Computed values

## PdSn$_{3}$Sr [I4mm, No. 107]
r2SCAN results
unscreened plasma energy of free electrons: 4.65 eV
least unscreened plasma energy over polarisations: 3.87 eV
lowest plasmon: 12.36 eV
sunlight absorbed by an opaque piece: 39 %
daylight through a 10 nm film: 20 %
width of hyperbolic range: 0.00 eV

## Au$_{2}$InSc$_{3}$ [P4/mmm, No. 123]
r2SCAN results
unscreened plasma energy of free electrons: 4.32 eV
least unscreened plasma energy over polarisations: 4.07 eV
lowest plasmon: 12.17 eV
plasmonic quality −ε1/ε2 at 633 nm: 0.06
sunlight absorbed by an opaque piece: 46 %
daylight through a 10 nm film: 36 %

## NiAuS2 [P63/mmc]
r2SCAN results
unscreened plasma energy of free electrons: 2.43 eV
least unscreened plasma energy over polarisations: 0.81 eV
lowest plasmon: 19.65 eV
sunlight absorbed by an opaque piece: 57 %
daylight through a 10 nm film: 34 %
width of hyperbolic range: 0.41 eV

## Ag$_{5}$Au$_{2}$In [Pbam, No. 55]
r2SCAN results
unscreened plasma energy of free electrons: 7.05 eV
least unscreened plasma energy over polarisations: 6.73 eV
plasmonic quality −ε1/ε2 at 633 nm: 1.9
sunlight absorbed by an opaque piece: 15 %
daylight through a 10 nm film: 38 %
width of hyperbolic range: 0.00 eV

## Al$_{4}$AuCa$_{2}$Zn$_{3}$ [P$\bar{4}$m2, No. 115]
r2SCAN results
unscreened plasma energy of free electrons: 5.99 eV
least unscreened plasma energy over polarisations: 5.55 eV
lowest plasmon: 12.84 eV
plasmonic quality −ε1/ε2 at 633 nm: 0.12
sunlight absorbed by an opaque piece: 34 %
daylight through a 10 nm film: 25 %

## Al$_{2}$CuPd$_{8}$ [C2/m, No. 12]
r2SCAN results
unscreened plasma energy of free electrons: 4.85 eV
least unscreened plasma energy over polarisations: 4.14 eV
plasmonic quality −ε1/ε2 at 633 nm: 0.47
sunlight absorbed by an opaque piece: 35 %
daylight through a 10 nm film: 27 %
width of hyperbolic range: 0.00 eV

## Rh$_{5}$Sc$_{2}$Sn [Pbam, No. 55]
r2SCAN results
unscreened plasma energy of free electrons: 3.08 eV
least unscreened plasma energy over polarisations: 2.90 eV
lowest plasmon: 11.54 eV
sunlight absorbed by an opaque piece: 43 %
daylight through a 10 nm film: 16 %
width of hyperbolic range: 0.00 eV

## Ni$_{4}$Zn$_{8}$Zr [I4/mmm, No. 139]
r2SCAN results
unscreened plasma energy of free electrons: 3.94 eV
least unscreened plasma energy over polarisations: 3.50 eV
lowest plasmon: 13.71 eV
plasmonic quality −ε1/ε2 at 633 nm: 0.19
sunlight absorbed by an opaque piece: 36 %
daylight through a 10 nm film: 26 %

## Pt$_{3}$Sn$_{4}$Y$_{2}$Zn [P$\bar{4}$m2, No. 115]
r2SCAN results
unscreened plasma energy of free electrons: 4.50 eV
least unscreened plasma energy over polarisations: 3.90 eV
lowest plasmon: 14.20 eV
sunlight absorbed by an opaque piece: 45 %
daylight through a 10 nm film: 26 %
width of hyperbolic range: 0.00 eV

## CuIr$_{4}$La$_{2}$Sn$_{3}$ [P$\bar{4}$m2, No. 115]
r2SCAN results
unscreened plasma energy of free electrons: 3.25 eV
least unscreened plasma energy over polarisations: 2.30 eV
lowest plasmon: 14.08 eV
plasmonic quality −ε1/ε2 at 633 nm: 0.12
sunlight absorbed by an opaque piece: 45 %
daylight through a 10 nm film: 26 %

## Sr5In4Al [P4/mmm]
r2SCAN results
unscreened plasma energy of free electrons: 5.46 eV
least unscreened plasma energy over polarisations: 5.33 eV
lowest plasmon: 10.08 eV
plasmonic quality −ε1/ε2 at 633 nm: 0.77
sunlight absorbed by an opaque piece: 34 %
daylight through a 10 nm film: 35 %

## CsCl-type LuPd [Pm$\bar{3}$m, No. 221]
r2SCAN results
unscreened plasma energy of free electrons: 7.13 eV
lowest plasmon: 11.20 eV
plasmonic quality −ε1/ε2 at 633 nm: 1.8
sunlight absorbed by an opaque piece: 32 %
daylight through a 10 nm film: 61 %
mean interband ε2 from 800 to 2500 nm: 7.0

## As$_{3}$Ir$_{4}$La$_{2}$Sc [P$\bar{4}$m2, No. 115]
r2SCAN results
unscreened plasma energy of free electrons: 2.23 eV
least unscreened plasma energy over polarisations: 1.98 eV
lowest plasmon: 15.10 eV
sunlight absorbed by an opaque piece: 54 %
daylight through a 10 nm film: 29 %
width of hyperbolic range: 0.00 eV

## HfP [R3m]
r2SCAN results
unscreened plasma energy of free electrons: 1.92 eV
least unscreened plasma energy over polarisations: 1.45 eV
lowest plasmon: 19.74 eV
sunlight absorbed by an opaque piece: 47 %
daylight through a 10 nm film: 24 %
width of hyperbolic range: 0.00 eV

## SrRhGa [Pnma]
r2SCAN results
unscreened plasma energy of free electrons: 3.32 eV
least unscreened plasma energy over polarisations: 2.04 eV
lowest plasmon: 11.09 eV
plasmonic quality −ε1/ε2 at 633 nm: 0.22
sunlight absorbed by an opaque piece: 43 %
daylight through a 10 nm film: 30 %

## AgCa$_{3}$Pt$_{2}$ [P4/mmm, No. 123]
r2SCAN results
unscreened plasma energy of free electrons: 5.16 eV
least unscreened plasma energy over polarisations: 4.98 eV
lowest plasmon: 10.37 eV
plasmonic quality −ε1/ε2 at 633 nm: 1.3
sunlight absorbed by an opaque piece: 33 %
daylight through a 10 nm film: 39 %